Computed values

Task: estimate the PBEsol (partly with r2SCAN force constants) + T-matrix and Boltzmann transport result for substitutional Au on the Ga site (AuGa) in monoclinic gallium oxide (octahedral Ga position, charge q = 0, defect density 1e20 cm⁻³) (remark: the same calculation in r2SCAN missed its lab check; the longest shear waves are probably too slow).
Answer: mean phonon scattering rate at 1 THz due solely to defect-induced IFC changes 0.29 ns⁻¹

Q: What does PBEsol (partly with r2SCAN force constants) + T-matrix and Boltzmann transport give for substitutional Na on the Zn site (NaZn) in rhombohedral indium gallium zinc oxide (R3m, rhombohedral) (ordered approximant, net defect charge -1 e, 1×10²⁶ defects/m³, e-ph scattering omitted) (remark: the same calculation in r2SCAN missed its lab check on dopants that give free carriers; the defect's scattering is probably a little low; the change in the bonds probably reaches beyond the atoms calculated; the real, disordered material conducts heat much less well)?
A: The mean phonon scattering rate at 0.5 THz due solely to defect-induced IFC changes is 0.018 ns⁻¹, the mean phonon scattering rate at 1 THz due solely to defect-induced IFC changes is 0.32 ns⁻¹ and the mean phonon scattering rate at 1.5 THz due solely to defect-induced IFC changes is 2.6 ns⁻¹.